Calculated properties

O interstitial near the SiO2/4H-SiC(11-20) interface, in 4H-SiC at 7.4 Å from interface 2, charge-dependent bonding: 1 C + 2 Si (+2), 4 Si (-2) | r2SCAN (remark: one site in one model; a lower electronic state wasn't relaxed; the same calculation in HSE06 missed its lab check) | Hubbard U of the defect level, U_eff, with q = +1 as the middle charge state 0.42 eV